Calculated properties

r2SCAN+rVV10 with HSE06 band edges predicts that P4/nmm NaMgAs(001) on Pnma SrZnO2(100) has a ΔE_v (NaMgAs relative to SrZnO2) of 1.76 eV and a ΔE_c (NaMgAs relative to SrZnO2) of -0.34 eV. r2SCAN gives crystalline Ru on amorphous HfSiO4 with 4.5 O/nm² between them (remark: a learned potential made the glass; this method failed its lab check) an effective work function (EWF) of 5.468 eV.